Calculated properties

compound & system & theory & remark & ⁶⁷Zn NMR quadrupolar coupling parameter C_Q [MHz] \\
\hline
amorphous InGaZnO4 of low density (5.53 g/cm³) & Zn atom (bonded to 3 O and 1 H; to 4 O without the defect; 1.77 Å from the defect) at an O vacancy holding one H (charge +1; as H on metal; the missing O was bonded to 2 In, 1 Ga and 1 Zn; nearest metals Ga at 1.7 Å, Zn at 2.0 Å, In at 2.6 Å, In at 2.9 Å and Ga at 3.2 Å) & LAK on r2SCAN geometries & such values missed their lab check; a learned potential made the glass & -24.6 \\